[r2SCAN on HSE06 geometries] alpha-quartz SiO2, Ga_Si-Cu_i pair, charge +1, spin 1/2, about C1 symmetry, nucleus: O with 1 Si at 1.64 Å, 1 Cu at 1.85 Å and 1 Ga at 1.91 Å, 1.85 Å from the atom with the most spin (remark: in a test radical the isotropic part was over 25% off the all-electron value): ¹⁷O A_iso = -34.8 MHz, A_dip(¹⁷O) (A∥ = A_iso + 2A_dip) = -17.2 MHz
[DD-PBE0 on HSE06 geometries] MgO, Ga_Mg-Sc_Mg pair, charge -1, spin 1/2, about C2v symmetry, nucleus: O with 4 Mg at 1.89 to 2.14 Å and 1 Sc at 2.15 Å, 2.15 Å from the atom with the most spin, mean of 2 alike: ¹⁷O A_iso = -3.53 MHz, A_dip(¹⁷O) (A∥ = A_iso + 2A_dip) = -3.05 MHz, oxygen-17 quadrupole coupling constant (QCC) = 2.08 MHz, spin density integrated over the atom's Voronoi cell = 0.031 electrons
[r2SCAN on HSE06 geometries] monoclinic ZrO2, Se_O, charge +3, spin 1/2, on the O site with 3 Zr at a mean 2.09 Å, about C1 symmetry, nucleus: O with 1 Se at 1.90 Å and 3 Zr at 2.23 to 2.26 Å, 1.9 Å from the atom with the most spin (remark: this charge is never the stable one; in a test radical the isotropic part was over 25% off the all-electron value): ¹⁷O A_iso = -27.0 MHz, A_dip(¹⁷O) (A∥ = A_iso + 2A_dip) = -15.6 MHz
[r2SCAN on HSE06 geometries] ordered Hf0.5Zr0.5O2 [Pc], C_O-Ta_Hf pair, polar orthorhombic phase, Hf and Zr in alternate (001) planes, charge 0, spin 1/2, on the O site with 2 Hf and 1 Zr at a mean 2.11 Å, about C1 symmetry, nucleus: O with 1 Hf at 2.05 Å, 1 Ta at 2.11 Å and 1 Zr at 2.19 Å, 2.69 Å from the atom with the most spin (remark: this charge is never the stable one; in a test radical the isotropic part was over 25% off the all-electron value): ¹⁷O A_iso = -12.4 MHz, A_dip(¹⁷O) (A∥ = A_iso + 2A_dip) = -7.18 MHz
[HSE] anatase TiO2 [I41/amd], N on O's site next to Y on Ti's site, charge +1, spin 1/2, about Cs symmetry, nucleus: O with 3 Ti at 1.91 to 1.99 Å, 2.7 Å from the atom with the most spin, mean of 2 alike: ¹⁷O A_iso = -4.82 MHz, A_dip(¹⁷O) (A∥ = A_iso + 2A_dip) = -2.79 MHz, spin density integrated over the atom's Voronoi cell = 0.016 electrons, atomic s spin population ρs (PAW sphere) = 0.001 electrons, site-projected net spin of p character (PAW sphere) = 0.013 electrons
[HSE] ferroelectric orthorhombic HfO2, Ta_Hf, charge -2, spin 1/2, about C1 symmetry, nucleus: O with 2 Hf at 2.03 to 2.10 Å and 1 Ta at 2.08 Å, 2.08 Å from the atom with the most spin (remark: this charge is never the stable one; the electron may be partly the host's own): ¹⁷O A_iso = -1.38 MHz, A_dip(¹⁷O) (A∥ = A_iso + 2A_dip) = -4.77 MHz, oxygen-17 quadrupole coupling constant (QCC) = 2.66 MHz, ηQ = 0.39, spin density integrated over the atom's Voronoi cell = 0.044 electrons, site-projected net spin of p character (PAW sphere) = 0.013 electrons
[DD-PBE0 on HSE06 geometries] monoclinic Ga2O3, Sn_Ga-O_i pair, charge 0, spin 1/2, on the Ga site with 6 O at a mean 2.00 Å, about C1 symmetry, nucleus: O with 2 Ga at 1.86 to 1.91 Å, 1 Sn at 2.05 Å and 1 O at 2.11 Å, 2.11 Å from the atom with the most spin (remark: this charge is never the stable one): ¹⁷O A_iso = -44.5 MHz, A_dip(¹⁷O) (A∥ = A_iso + 2A_dip) = -38.2 MHz, oxygen-17 quadrupole coupling constant (QCC) = 2.26 MHz, spin density integrated over the atom's Voronoi cell = 0.205 electrons
[DD-PBE0 on HSE06 geometries] ZnO, Cu_Zn-Li_Zn pair, charge -1, spin 1/2, about Cs symmetry, nucleus: O with 3 Zn at 1.95 to 1.96 Å and 1 Cu at 2.00 Å, 2.0 Å from the atom with the most spin: ¹⁷O A_iso = -1.24 MHz, A_dip(¹⁷O) (A∥ = A_iso + 2A_dip) = -3.65 MHz, spin density integrated over the atom's Voronoi cell = 0.018 electrons
[r2SCAN on HSE06 geometries] cubic Y2O3 [Ia-3], Hf_Y-H_i pair, charge +1, spin 1/2, on the Y site with 6 O at a mean 2.28 Å, about C1 symmetry, nucleus: O with 4 Y at 2.24 to 2.32 Å and 1 H at 2.55 Å, 2.55 Å from the atom with the most spin (remark: this charge is never the stable one; in a test radical the isotropic part was over 25% off the all-electron value): ¹⁷O A_iso = -13.4 MHz, A_dip(¹⁷O) (A∥ = A_iso + 2A_dip) = -8.15 MHz
[r2SCAN on HSE06 geometries] tetragonal SrTiO3 [I4/mcm], Ru on Ti's site, charge 0, spin 1, about C1 symmetry, nucleus: O with 1 Ru at 1.94 Å, 1 Ti at 1.99 Å and 2 Sr at 2.68 to 2.69 Å, 1.94 Å from the atom with the most spin (remark: some of the distortion may be the host's own; in a test radical the isotropic part was over 25% off the all-electron value): ¹⁷O A_iso = -8.61 MHz, A_dip(¹⁷O) (A∥ = A_iso + 2A_dip) = 5.70 MHz
[HSE] zircon (ZrSiO4), La_Zr-La_Zr pair, charge +2, spin 2, about C2 symmetry, nucleus: O with 1 Si at 1.60 Å, 1 Zr at 2.15 Å and 1 La at 2.46 Å, 2.4 Å from the atom with the most spin, mean of 2 alike (remark: the defect's images may have set the spin's place): ¹⁷O A_iso = -1.71 MHz, A_dip(¹⁷O) (A∥ = A_iso + 2A_dip) = -4.70 MHz, oxygen-17 quadrupole coupling constant (QCC) = 3.67 MHz, ηQ = 0.50, spin density integrated over the atom's Voronoi cell = 0.104 electrons, atomic s spin population ρs (PAW sphere) = 0.002 electrons
[DD-PBE0 on HSE06 geometries] bixbyite In2O3, Tc_In, charge +3, spin 1/2, on the In site with 6 O at a mean 2.19 Å, about C2 symmetry, nucleus: O with 4 In at 2.12 to 2.24 Å, 4.2 Å from the atom with the most spin, mean of 2 alike: ¹⁷O A_iso = -3.27 MHz, A_dip(¹⁷O) (A∥ = A_iso + 2A_dip) = -1.38 MHz, oxygen-17 quadrupole coupling constant (QCC) = -1.27 MHz, spin density integrated over the atom's Voronoi cell = 0.007 electrons
[r2SCAN on HSE06 geometries] α-Al2O3 [R-3c], Zn_Al-V_Al pair, charge -2, spin 1, about C1 symmetry, nucleus: O with 3 Al at 1.82 to 2.01 Å and 1 Zn at 2.15 Å, 4.92 Å from the atom with the most spin (remark: in a test radical the isotropic part was over 25% off the all-electron value): ¹⁷O A_iso = -17.7 MHz, A_dip(¹⁷O) (A∥ = A_iso + 2A_dip) = -10.7 MHz
[PBEsol on HSE06 geometries] quartz-type GeO2, Hf_Ge-V_O pair, charge +1, spin 1/2, about C1 symmetry, nucleus: O with 2 Ge at 1.74 to 1.77 Å, 1.77 Å from the atom with the most spin (remark: this charge is never the stable one): ¹⁷O A_iso = -79.8 MHz, A_dip(¹⁷O) (A∥ = A_iso + 2A_dip) = -12.4 MHz, oxygen-17 quadrupole coupling constant (QCC) = -7.55 MHz, spin density integrated over the atom's Voronoi cell = 0.082 electrons
[HSE] InGaZnO4 [P2/m], Hf on In's site next to Li on Zn's site, Ga and Zn ordered in rows, charge +1, spin 1/2, on the In site with 6 O at a mean 2.19 Å, about C1 symmetry, nucleus: O with 2 Ga at 1.91 to 2.11 Å and 2 Zn at 1.98 to 2.02 Å, 2.67 Å from the atom with the most spin: ¹⁷O A_iso = -6.79 MHz, A_dip(¹⁷O) (A∥ = A_iso + 2A_dip) = -8.48 MHz, oxygen-17 quadrupole coupling constant (QCC) = -2.29 MHz, ηQ = 0.67, spin density integrated over the atom's Voronoi cell = 0.045 electrons, atomic s spin population ρs (PAW sphere) = 0.001 electrons
[HSE] zircon-type HfSiO4, Co_Hf, charge -2, spin 3/2, about Cs symmetry, nucleus: O with 1 Si at 1.61 Å, 1 Hf at 2.16 Å and 1 Co at 2.19 Å, 2.19 Å from the atom with the most spin: ¹⁷O A_iso = -11.3 MHz, A_dip(¹⁷O) (A∥ = A_iso + 2A_dip) = -1.66 MHz, spin density integrated over the atom's Voronoi cell = 0.020 electrons, atomic s spin population ρs (PAW sphere) = 0.004 electrons, site-projected net spin of p character (PAW sphere) = 0.014 electrons